bismuth cadmium oxide (Bi2CdO6) (P-31m, #162) by r2SCAN+rVV10 -> E_form -1.02 eV/atom
lithium magnesium bismuth telluride (Li3Mg2BiTe2) (I-4m2, #119) by DFT (r2SCAN) -> E_form -0.86 eV/atom
Ga2TeS2 (I4_1md, #109) by DFT (r2SCAN) -> E_form -0.69 eV/atom
CsLi2F3 (P4/mmm) by DFT (r2SCAN) -> ε_elec from r2SCAN 2.23
SnSe containing 10^19.4 Na atoms/cm³, grown at 400 °C and anion richness 1 (0 = anion-poor, 1 = anion-rich) by VASP (PBEsol with hybrid band edges) -> common logarithm of the number of holes per cubic centimeter 19.40, log10 of the compensating charge density in cm⁻³ 13.96, log10 of the solubility limit in cm⁻³ 19.78, solute supersaturation Δμ -0.115 eV
SrMg2N2 (P-3m1) by DFT (r2SCAN) -> E_form -0.87 eV/atom
Tb-Th-Al compound TbTh2Al6 (C2/m, #12) by DFT (r2SCAN) -> density 6.29 g/cm³, energy above the lowest-energy combination of other phases 35 meV per atom, density of states at the Fermi level 0.39 per eV per atom
La-Sc-Mg compound La2ScMg (Fm-3m, #225), (110) slab by DFT (PBE) -> γ_surf 0.82 J/m^2
Si: silicon with 1 C, 1 O, 1 Si and 1 H added, structure b9cea7 by our DFT code (PBEsol) -> E − E_start 0.04 eV
thallium calcium chloride (TlCaCl3) (Cmcm, #63) by DD-r2SCANH with spin-orbit coupling -> computed band gap 6.01 eV
cation-first Ga4PSb3/GaInAs2 interface with GaInAs2 under +2.5% strain by VASP (PBE) (remark: positive if it keeps its carrier in the second material) -> valence-band offset ΔE_v -0.271 eV, ΔE_c 0.409 eV
impurity atom of carbon in the GaN lattice by VASP (PBE+U) -> energy level above the valence-band maximum (VBM) 0.8810 eV, activation energy for hole capture 0.205 eV, log10(c_p) -6.81 cm³/s, luminescence photon energy 2.05 eV
lone Sn in HfO2, 2 nm on 1.3 nm of SiO2 by HSE06 trap levels in a multiphonon trap-assisted tunnelling and Tsu-Esaki device model -> log₁₀[J_g/(A/cm²)] -2.94
GeI2 (R-3), (10-10) surface by r2SCAN+D4 -> γ_surf 0.13 J/m^2
thorium ruthenium germanide (ThRuGe2) (Pnma, #62), (101) slab by DFT (r2SCAN) (remark: on (101), nearest to Ge and Th) -> r2SCAN energy of CH4 fragments coadsorbed on neighboring sites 0.39 eV
Rh2Ge (Pnma), (101) surface by DFT (r2SCAN) -> work function φ 4.76 eV
H3CO–Si–Si–Cl dimer under +1% strain by Quantum ESPRESSO (PBE, equivalent core) -> shift in 2p binding energy of the Si atom on the left 0.78 eV, Si 2p CLS (right atom) 0.66 eV
Ba2OBr2 (Ibam, #72) by DFT (r2SCAN) -> ε_elec from r2SCAN 3.25
Mg-Ir-Sn compound MgIrSn (F-43m, #216), (111) slab by RPBE -> adsorption energy of atomic hydrogen at the GGA-RPBE level -0.51 eV, DFT-RPBE OH adsorption energy -0.46 eV, DFT-RPBE adsorption energy of atomic hydrogen minus that of OH -0.05 eV
TlPb2O2Cl3 (C2/m, #12) by r2SCAN+rVV10 -> density 6.97 g/cm³, energy above the lowest-energy combination of other phases 26 meV per atom, cohesive energy per atom 3.48 eV/atom
strontium tin sulfide (SrSn3S4) (R3m, #160) by r2SCAN+rVV10 -> net magnetic moment μ 0.00 μB/atom
+2% strained Au(111) with a surface layer of Pd and a subsurface layer of Rh by VASP (RPBE) -> ε_d -1.68 eV, energy change of the most favourable swap with the second atomic layer -0.10 eV, OH scaling-relation residual -0.31 eV, ORR overpotential 1.29 V
La2ON (R-3m) by DFT (r2SCAN) -> E_form -2.38 eV/atom
schafarzikite-type MgSb2O4 by DFT (r2SCAN) -> net magnetic moment μ 0.00 μB/atom